{"formula": "otherwise H-passivated Si(001)-2×1 surface with rebonded SB steps", "case": "reaction BCl3(g) → BCl2* + Cl* (dissociative adsorption) at two neighbouring rebonded atoms at a step's foot (bare Si and bare Si), periodic surface cell, 4.73 nm²", "xc": "r2SCAN+rVV10", "d_B-Si (new bond, final state) [Å]": 2.00, "d_Cl-Si (new bond, final state) [Å]": 2.09}